## wurtzite ZnO, under uniaxial strain of +2% in the [1-100] direction, other dimensions fixed
LDA results
electron effective mass m*: 0.14 m_e
experiment: unstrained ZnO (wurtzite, P63mc): electron mass 0.28 m_e (isotropic)

## LuScSi2O7 in C2, (100) biaxial strain, ε = +2.4%
GGA-PBE results
electron effective mass m*: 2.51 m_e

## TaIrO4 in P2_1/c, at 5 GPa
r2SCAN+D3(BJ)-ATM results
electron effective mass m*: 0.84 m_e

## Ga2PAs in P3m1
GGA-PBE results
electron effective mass m*: 0.16 m_e